When rhombohedral GaAl4CuO8 (R3m) is calculated with TM, the computed bandgap is 0.5 eV.
When L12 Au3Pt is calculated with EAM (force field), the lowest zone-center optical phonon frequency (negative if imaginary) is 78.45 cm-1.
When tetragonal PbCs2H4 (I4/mmm) is calculated with vdW-DF2 (remark: doubtful), the CBM effective mass is 0.18 m_0.
We ran PBEsol on tetragonal bismuth oxytelluride (I4/mmm) (biaxial ε∥ = -1.6%, (001) plane) and found that its D(E) averaged from about 0.2 eV below to about 0.2 eV above EF is 0.067 states/eV per atom, its total energy per atom referenced to zero strain is 5.656 meV/atom and its mean in-plane normal stress in the tension-positive convention is -2.902 GPa.
When orthorhombic BiBaSe3 (Imma) is calculated with MS-PBEl, the D(E) averaged from about 0.2 eV below to about 0.2 eV above EF is 0.184 states/eV per atom.
We ran PET-OMat-S (machine-learned potential) on PNO (I212121) (+1.6% uniaxial strain along [100]) and found that its total energy per atom referenced to zero strain is 0.944 meV/atom and its longitudinal stress in uniaxial tension (+) or compression (−) is 1.442 GPa.
We ran HSE06 on rhombohedral PtSrBaSi (R3m) (at the lattice parameters of BaSrPtGe) and found that its computed bandgap is 0.0 eV.
We ran r2SCAN on ScInN2 (I41/amd) and found that its enthalpy of formation is -1.0 eV atom⁻¹.
We ran SevenNet-l3i5 (machine-learned potential) on rhombohedral Ta2WV2 (R-3m) and found that its cell volume per atom is 16 Å³/atom.
When MgScPtRh (F-43m) is calculated with HSE06, the cell volume per atom is 16 Å³/atom.
When tetragonal WMo5Nb2Ta4 (I4/mmm) is calculated with PET-OMat-S (machine-learned potential), the transverse sound velocity vt of the polycrystalline aggregate is 2.145 km/s and the ΘD (elastic) is 280.7 K.
When Rh2Cu3 (I4/mmm) is calculated with SOGGA (remark: doubtful), the magnetic moment per atom is 0.2 μB per atom.
We ran evGW0@r2SCAN on TiSi2C3 (P3m1) and found that its computed bandgap is 1.8 eV.
When orthorhombic ordered Cs0.5K0.5S (Imm2) is calculated with r2SCAN, the enthalpy of formation is -1.1 eV atom⁻¹.
We ran DD-r2SCANH on monoclinic AgYCa2Se4 (P2/m) and found that its computed bandgap is 2.1 eV.
We ran PBEsol on cubic ordered Mg0.75Cd0.25S (P-43m) (uniaxial [001] strain of -2.25%) and found that its lowest zone-center optical phonon frequency (negative if imaginary) is 76.22 cm-1, its lattice thermal conductivity (κxx + κyy + κzz)/3 at 300 K is 10.10 W/(m K), its in-plane (⊥ c) lattice thermal conductivity at 300 K is 10.17 W/(m K), its κL,c(300 K) is 9.976 W/(m K) and its lattice thermal conductivity (κxx + κyy + κzz)/3 at 300 K with one isotope per element is 10.39 W/(m K).
When tetragonal Cu2SrO2 (I4_1/amd) (uniaxial [001] strain of -1%) is calculated with PBEsol, the total energy per atom referenced to zero strain is 0.649 meV/atom and the longitudinal stress in uniaxial tension (+) or compression (−) is -1.462 GPa.
We ran r2SCAN on tetragonal ThCs2BrCl4I (I4mm) and found that its ⟨ε∞⟩ is 2.800, its orientationally averaged refractive index in the long-wavelength limit is 1.673 and its birefringence Δn (ne − no) is 0.038.
We ran HSE06 on orthorhombic AgZnSc4Mg4 (Cmmm) and found that its lowest zone-center optical phonon frequency (negative if imaginary) is 47.05 cm-1.
When orthorhombic PdAu3 (Fmmm) is calculated with r2SCAN, the computed bandgap is 0.0 eV.
When tetragonal Pt2RhSc (P4/mmm) is calculated with SevenNet-0 (machine-learned potential), the enthalpy of formation is -0.9 eV atom⁻¹.
We ran r2SCAN on rhombohedral ordered CdIn0.5Al1.5O4 (R-3m) and found that its cell volume per atom is 11 Å³/atom.
When Pb5CdS5Se (P3m1) (+2% uniaxial strain along [0001], other dimensions held) is calculated with HISS+SOC, the computed bandgap is 0.8 eV.
We ran vdW-DF2 on orthorhombic Hf3NbC4 (Pmmm) and found that its computed bandgap is 0.0 eV.